DFT results

DFT-PBEsol predicts that Ca2WO5 (calcium tungsten oxide) [C2] has a static relative permittivity of 10.1.

DFT-PBEsol predicts that CsRb2Ag3AsP [R3m] (remark: doubtful) has a static relative permittivity of 12.3.